We ran PBEsol on OsAsSe (P21/c) and found that its lowest ω_opt(Γ) (< 0 if imaginary) is 112.6 cm-1. We ran rVV10 on ordered Hf0.8Zr0.2S1.8Te0.2 (P3m1, No. 156) (uniaxial [11-20] strain of +3%) and found that its lowest ω_opt(Γ) (< 0 if imaginary) is 12.32 cm-1. When Ag3SO4F (P-43m, No. 215) (under 8 GPa) is calculated with PBEsol+D3(BJ), the lowest ω_opt(Γ) (< 0 if imaginary) is -50.98 cm-1. We ran PET-MAD-S 1.6 (machine-learned potential) on ordered Hf0.5Zr0.5TaGe (I4mm, No. 107) and found that its lowest ω_opt(Γ) (< 0 if imaginary) is 90.64 cm-1. When LaCr2Si2C (P4/mmm, No. 123) (uniaxial strain ∥ [001]: +1%, transverse dimensions constant) is calculated with r2SCAN, the lowest ω_opt(Γ) (< 0 if imaginary) is 158.9 cm-1. When ordered Zr0.5Ti0.5SSe (P3m1, No. 156) is calculated with rVV10, the lowest ω_opt(Γ) (< 0 if imaginary) is -55.45 cm-1. When anti-CdI2-type dititanium oxide (P-3m1, No. 164) (uniaxial [1-100] strain of -2%) is calculated with LDA, the lowest ω_opt(Γ) (< 0 if imaginary) is 161.6 cm-1. We ran r2SCAN on Na2AuBi (Cmcm, No. 63) and found that its lowest ω_opt(Γ) (< 0 if imaginary) is 36.93 cm-1.